r2SCAN + transition-state theory gives H at an interstitial site in amorphous In-Sn-Zn oxide (In:Sn:Zn = 1:1:1 at. ratio) (structure 1, 150 atoms per cell) (remark: a learned potential made the glass; the activation energy is too high, to judge by measurements on In-Ga-Zn oxides) a base-10 logarithm of the defect diffusivity in cm²/s at 100 °C in the +1 charge state of -20.9, a base-10 logarithm of the defect diffusivity in cm²/s at 200 °C in the +1 charge state of -17.0, a base-10 logarithm of the defect diffusivity in cm²/s at 300 °C in the +1 charge state of -14.4 and a base-10 logarithm of the defect diffusivity in cm²/s at 400 °C in the +1 charge state of -12.6.

HISS + transition-state theory with r2SCAN prefactors gives H at an interstitial site in amorphous In-Ga-Mg oxide (In:Ga:Mg = 1:1:1 at. ratio) (structure 1, 154 atoms per cell) (remark: a learned potential made the glass; the activation energy is too high, to judge by measurements on In-Ga-Zn oxides; corrected for the glass's own relaxation) a log10 D$_{eff}$ [cm²/s] (T = 100 °C, E$_{F}$ = CBM, trapping at q = -1) of -24.7, a log10 D$_{eff}$ [cm²/s] (T = 200 °C, E$_{F}$ = CBM, trapping at q = -1) of -19.2, a log10 D$_{eff}$ [cm²/s] (T = 300 °C, E$_{F}$ = CBM, trapping at q = -1) of -15.6 and a log10 D$_{eff}$ [cm²/s] (T = 400 °C, E$_{F}$ = CBM, trapping at q = -1) of -13.1.

r2SCAN + transition-state theory predicts that hydrogen interstitial (H_i) in amorphous Sn-Zn oxide with Sn:Zn = 1:2 (structure 2, 154 atoms per cell) (remark: a learned potential made the glass; the activation energy is too high, to judge by measurements on In-Ga-Zn oxides) has a base-10 logarithm of the defect diffusivity in cm²/s at 100 °C in the +1 charge state of -14.4, a base-10 logarithm of the defect diffusivity in cm²/s at 200 °C in the +1 charge state of -11.4, a base-10 logarithm of the defect diffusivity in cm²/s at 300 °C in the +1 charge state of -9.5 and a base-10 logarithm of the defect diffusivity in cm²/s at 400 °C in the +1 charge state of -8.3.

HISS + transition-state theory with r2SCAN prefactors predicts that interstitial H in amorphous In-Ga-Zn oxide (In:Ga:Zn = 1:2:1) (mean over samples) (remark: a learned potential made the glass; the activation energy is too high, to judge by measurements) has a log10 D$_{eff}$ [cm²/s] (T = 100 °C, E$_{F}$ = CBM, trapping at q = -1) of -19.6, a log10 D$_{eff}$ [cm²/s] (T = 200 °C, E$_{F}$ = CBM, trapping at q = -1) of -15.8, a log10 D$_{eff}$ [cm²/s] (T = 300 °C, E$_{F}$ = CBM, trapping at q = -1) of -13.3 and a log10 D$_{eff}$ [cm²/s] (T = 400 °C, E$_{F}$ = CBM, trapping at q = -1) of -11.6.